Calculated properties

crystal, space group, case, method, remark, result
black P, Cmce, "Cl substituting for P, 1 in 24", LDA, -, computed gap between filled and empty levels 0.000 eV
Na9Ta2Te12V, P3m1, -, PBEsol, doubtful: the cell and its end members may not have kept one structure, energy of mixing from Na3VTe4 and Na3TaTe4 in the I-43m structure 0.952 meV/atom
AsCuK4LiSb, Cm, -, PET-OMat-S (machine-learned potential), -, shear modulus (Hill average) 9.50 GPa; Young's modulus (Hill average) 24.02 GPa; highest zone-centre vibration of the computed cell 444.6 cm⁻¹; energy of mixing from K4Cu2AsSb and K4Li2AsSb in the Amm2 structure -6.313 meV/atom; Poisson's ratio (Hill average) 0.264; longitudinal speed of sound in a polycrystal 3.288 km/s
CuHfInPt, F-43m, -, PBEsol, -, formation energy -0.57 eV per atom
AsSn2Te (11-20), R-3m, 8.4 Å film, PBEsol, -, surface energy 0.37 J/m²
Ga5La4Y (101), P4/mmm, 14.4 Å film, PBEsol, -, density of states within about 0.2 eV of the Fermi level 0.723 states/eV per atom
Sr3Cu2O5, Immm, "(010) surface, 3.9 Å film", GAM, -, electron affinity 3.62 eV
BaGe2Pd, R-3m, -, MACE-MPA-0 (machine-learned potential), -, formation energy -0.62 eV per atom
Au14MgMn, P4/mmm, -, r2SCAN, -, density of states within about 0.4 eV of the Fermi level 0.302 states/eV per atom; spin polarisation near the Fermi level -8.09 %; largest spin moment on one atom 4.483 μB
Au5Ba2Pt5, Pmmm, -, r2SCAN, "doubtful: the k-mesh, or the interpolation on it, may be too coarse", lattice constant a 4.470 Å; lattice constant b 5.630 Å; lattice constant c 9.830 Å
HfIrPdSc, F-43m, -, HSE06, -, computed band gap 0.00 eV
BaCuAs, I41md, "(110) surface, 4.7 Å film", PBEsol, -, surface energy 0.65 J/m²